Simulation summary

Formula, Space group, Theory, Remark, Heat of formation [eV/atom], observed
A15 Mo3Al, Pm-3n, TM, -, -0.24, -
Zr2Sb2S, "I4/mmm, no. 139", r2SCAN meta-GGA, -, -0.65, -
KSrP, R-3m, PET-OMat-S (machine-learned potential), -, -0.64, -
Sr2ZnCuO4, "Amm2, no. 38", BEEF-vdW, -, -1.90, -
Mg3NCl2I, "Pm, no. 6", r2SCAN meta-GGA, doubtful: it includes the strain energy of another functional's geometry, -1.42, -
Pd9Cd2In, "P-3m1, no. 164", DFT (PBEsol), -, -0.31, -
CdZn2PBr3, "Pm, no. 6", WC, -, -0.69, -
TlInSe2, R3m, vdW-DF-cx, -, -0.56, -
BaIn2, "Imma, no. 74", r2SCAN meta-GGA, -, -0.65, -
InGa5P5Sb, "P3m1, no. 156", r2SCAN meta-GGA, -, -0.38, -
Mo2BGa, P63/mmc, DFT (PBEsol), -, -0.28, -
Sc4Fe3Ru, "Im-3m, no. 229", MACE-MPA-0 (machine-learned potential), -, -0.15, -
BaCO3, "Imm2, no. 44", BEEF-vdW, -, -2.34, "BaCO3 (witherite, Pnma): formation enthalpy = -1219 kJ/mol (298 K)"
W3Ti, Pm-3n, DFT (PBEsol), -, 0.08, -
InAlS2, "C2/c, no. 15", SCAN, doubtful: it includes the strain energy of another functional's geometry, -0.99, -
FrCsAgInCl6, "F-43m, no. 216", r²SCAN+rVV10+SOC, -, -1.74, -